| Crystal | System | Theory | Remark | Result |
|---|---|---|---|---|
| the aqueous cleavage of the Si-Si bond of Si(OH)3-SiH3 (a cluster model of silicon) by HF2⁻ | 6 further explicit waters, etchant at 1 mol/L, an alternative to the lowest path found, associative path | r2SCAN-D4/SMD//B3LYP-D4 | this method missed its lab check | ΔG‡(25 °C, largest rise from reactants or any earlier minimum) 64.4 kJ mol⁻¹ |
| breaking of the Ge-O bond in a cluster model of SiGe oxide, Ge(OH)3-OSi(OH)3, on reaction with H3PO4 in the aqueous phase | 3 additional explicit water molecules, 1 M etchant, associative mechanism | ωB97M-V/C-PCM//B3LYP-D4 | this method missed its lab check | ΔG‡(25 °C, largest rise from reactants or any earlier minimum) 38.3 kJ mol⁻¹; log₁₀(k_TST/s⁻¹) per bond (25 °C, [etchant] = 1 M) 6.1 |